First-principles data

r²SCAN+rVV10 run on Hf0.5Zr0.5O2 with the monoclinic P21/c structure, Y acceptors on 6.25% of the cation sublattice, O-site vacancies (1.56%) providing charge compensation, εxx = εyy = -1% referred to the polar phase's (001) plane, this phase's own lowest-energy orientation, one SQS realization, Hf15Zr15Y2O63 finished: effective coordination number of Y = 6.8, mean bond length of Y = 2.253 Å, effective coordination number of Hf = 6.6, mean bond length of Hf = 2.113 Å, effective coordination number of Zr = 6.6, mean bond length of Zr = 2.127 Å